HSE06 predicts that CoTa2 in I4/mcm has a density of states within about 0.4 eV of the Fermi level of 0.656 states/eV per atom.

PBEsol+SOC predicts that GdLuCu2Si2 in P-3m1 (1 + 1 superlattice) has a density of states within about 0.4 eV of the Fermi level of 0.456 states/eV per atom, a largest spin moment on one atom of 6.774 μB and a largest orbital moment on one atom, in size of 0.037 μB.

AM05 gives CdO6Ti2Zn in R3 (1 + 1 superlattice) (remark: doubtful) a mean electron effective mass of 2.33 electron masses.

r2SCAN predicts that BaLi2O2 in I4_1/amd has a mean electron effective mass of 0.45 electron masses.

PBEsol gives NbSe in P-6m2 a density of states within about 0.4 eV of the Fermi level of 0.653 states/eV per atom.

r2SCAN gives AuCs2CuSeTe in C2/m (2 + 2 superlattice) a volume of 41 Å³ per atom.

HSE06 predicts that CaSe3Sn2 in P-3m1 has a volume of 27 Å³ per atom.

PBEsol predicts that FeLaSn2Ta in Cmme (1 + 1 superlattice) has a density of states within about 0.4 eV of the Fermi level of 0.733 states/eV per atom, a spin polarisation near the Fermi level of -7.22 % and a largest spin moment on one atom of 2.439 μB.

RPA@r2SCAN gives CdGeP2 in R3m a formation energy of 0.0 eV per atom. When CdGeP2 (I-42d) is measured, the formation enthalpy is -97.2 kJ/mol.

RPA@r2SCAN gives CrMn2Ti2W in P4mm (1 + 1 superlattice) a formation energy of -0.1 eV per atom.

r2SCAN gives Ti2Ta2NbWCo2 in P-4m2 (2 + 2 superlattice) a density of 11.72 g/cm³, a mean distance to the nearest neighbour of 2.694 Å, a lattice constant a of 4.403 Å, a lattice constant c of 12.46 Å, a mean distance from Nb to its 8 nearest neighbours of 2.701 Å and a mean distance from W to its 8 nearest neighbours of 2.692 Å.

r2SCAN gives Co4Cu3Ni3Pt2 in Pmc2_1 (2 + 2 superlattice) a theoretical band gap of 0.0 eV.